## SrFeO₂ in No. 63
HSE06 results
remark: doubtful: it includes the strain energy of another functional's geometry
enthalpy of formation: -2.2 eV atom⁻¹